Within HISS, an O vacancy near the interface of amorphous Al2O3 on SnO(001) (3.8 Å into the amorphous Al2O3 from interface 2, at a site bonded to 3 Al) (remark: one site in one model; shallow levels aren't counted) is found to have a stable charge state for E_F from E_V to E_C in SnO of 0.00 e.